r²SCAN gives Zr2Ti3Cr (R-3m) a V/N of 19 Å3/atom. MACE-MPA-0 (machine-learned potential) gives the Co-Ir compound Co5Ir (P4/mmm, tetragonal) (remark: without LO-TO splitting) a maximum zone-center phonon frequency (no LO-TO splitting) of 225 cm⁻¹. GGA-PBEsol predicts that Ba2CaSe2F2 (P-4m2) has an enthalpy of formation of -2.8 eV per atom. GAM predicts that MnAl2SnO6 (manganese aluminum tin oxide) (R3, rhombohedral) has a highest spin magnetic moment among all atomic sites of 4.563 μB. MACE-MPA-0+D3(BJ) (machine-learned potential) predicts that Cs2HfBr5I (I4mm, tetragonal) (+1% biaxial strain in the (110) plane) has a V/N of 38 Å3/atom. GGA-PBEsol predicts that HfSiC2 (Pmm2, orthorhombic) has a V/N of 12 Å3/atom. HSE gives YBiS (yttrium bismuth sulfide) (P4/nmm, tetragonal) (remark: doubtful: it includes the strain energy of another functional's geometry) an enthalpy of formation of -1.4 eV per atom. HSE06+D3(BJ) predicts that PtV2Se6 (platinum vanadium selenide) (C2/m, monoclinic) (spins alternating (010) planes) has a calculated bandgap of 0.0 eV. rev-vdW-DF2 gives Pb3Cl2Br4 (P-3m1, trigonal) (on the lattice of Sn3Cl2Br4) a 50th-percentile optical transition energy of 5.290 eV. GGA-PBEsol predicts that ZnIrF6 (zinc iridium fluoride) (R-3, rhombohedral) has an enthalpy of formation of -1.7 eV per atom. DFT-LDA gives the Pd-Ni compound PdNi2 (P-3m1, trigonal) an enthalpy of formation of 0.1 eV per atom. MACE-MPA-0 (machine-learned potential) predicts that the Fe-Co-Ga compound Fe5Co6Ga (Cmmm, orthorhombic) has a V/N of 12 Å3/atom. rVV10 predicts that C8H18As2O4 (C2/m, monoclinic) (at 4 GPa) has a V/N of 9 Å3/atom. MACE-MPA-0 (machine-learned potential) gives Mn2Pb (P-62m) an elastic stiffness c44 of 23.36 GPa, a Voigt-Reuss-Hill Poisson ratio ν_VRH of 0.379, an isotropic aggregate V_P of 2.979 km/s, an isotropic aggregate V_S of 1.315 km/s and a θ_D from the mean sound velocity of 167.9 K. rVV10 gives Pb3CdSSe3 (Imm2, orthorhombic) (+1% uniaxial strain along [100]) (remark: doubtful) an electron band mass of 0.23 m_e. PET-MAD-S 1.6 (machine-learned potential) gives BeCd6Se5Te2 (R3m) a lowest ω_opt(Γ) (< 0 if imaginary) of 19.33 cm⁻¹. HSE12 gives a 2D sheet of NbSe2Cl2 (+2% uniaxial strain in its plane, at right angles to a shortest lattice vector, other dimensions held) an electron affinity of 3.7 eV. rVV10 gives the V-Mn-Fe compound V5MnFe4 (P4/mmm, tetragonal) an enthalpy of formation of -0.2 eV per atom. r2SCAN+D3(BJ) gives VSb2S6 (R3, rhombohedral) a V/N of 23 Å3/atom. TASK predicts that Cu2TeI6 (R-3, rhombohedral) has an electron band mass of 2.05 m_e. GGA-PBEsol predicts that the Mn-Co-Ni compound MnCoNi14 (Amm2, orthorhombic) has a total magnetic moment per atom of 0.8 μB per atom. MACE-MPA-0 (machine-learned potential) predicts that Mg4Zn3O7 (R-3m) (at 2 GPa) has a V/N of 10 Å3/atom. GW (G0W0 from PBEsol) gives Sb3P5O14 (P-1, triclinic) a calculated bandgap of 4.7 eV. rev-vdW-DF2 predicts that Hf2SnS5Se (P3m1, trigonal) (-1.5% biaxial strain in the (0001) plane) has a V/N of 22 Å3/atom. HSE predicts that Na2Cd2AsP (P-4m2, tetragonal) has an electron band mass of 0.04 m_e. PET-OMat-S (machine-learned potential) predicts that Nb2Ge3 (niobium germanide) (C2/m, monoclinic) has an enthalpy of formation of -0.2 eV per atom. mBEEF gives Mn2S3 (manganese sulfide) (R-3c, rhombohedral) a total magnetic moment per atom of 0.0 μB per atom. HSE predicts that HfO2 (hafnium oxide) (Pbcn, orthorhombic) (-0.75% uniaxial strain along [001]) has a calculated direct gap E_g,dir of 6.450 eV, an energy difference ΔE with respect to the unstrained lattice of 0.572 meV per atom and a uniaxial tensile stress (negative in compression) of -1.796 GPa. As measured, unstrained HfO2 (phase not stated) has a smallest direct gap of 5.9 eV. PET-OMat-S (machine-learned potential) predicts that Y4N3 (yttrium nitride) (R-3m, rhombohedral) (at 4 GPa) has a V/N of 17 Å3/atom. r²SCAN gives Pd6CoAl2 (Fmmm) (remark: not the ground state) a bulk modulus B_0 of 172 GPa. DD-r2SCANH predicts that Sn2LaTaO6 (tin lanthanum tantalum oxide) (R-3, rhombohedral) has a calculated direct gap E_g,dir of 4.208 eV. HSE gives In2Ge2O5 (P-3m1, trigonal) a calculated direct gap E_g,dir of 1.204 eV and a 50th-percentile optical transition energy of 5.348 eV.